Computed values

Task: estimate the ωB97M-V//PBE0-D3(BJ) result for the gas-phase reaction GaH2(vinyl) → GaH + C2H4 (remark: not checked against measurements).
Answer: reaction enthalpy at 298 K 55.4 kJ mol⁻¹, ΔG<sub>rxn</sub> at 298 K and 1 bar 19 kJ mol⁻¹, ΔG<sub>rxn</sub> at 500 K and 1 bar -5 kJ mol⁻¹ and ΔG<sub>rxn</sub> at 700 K and 1 bar -28 kJ mol⁻¹

Task: estimate the ωB97M-V//PBE0-D3(BJ) result for the gas-phase reaction RuF3 + NH3 → RuF2(NH2) + HF (remark: not checked against measurements; unsure, as CCSD(T) disagrees; a ground state's spin is unsure).
Answer: reaction enthalpy at 298 K -14.8 kJ mol⁻¹, ΔG<sub>rxn</sub> at 298 K and 1 bar -8 kJ mol⁻¹, ΔG<sub>rxn</sub> at 500 K and 1 bar -4 kJ mol⁻¹ and ΔG<sub>rxn</sub> at 700 K and 1 bar -1 kJ mol⁻¹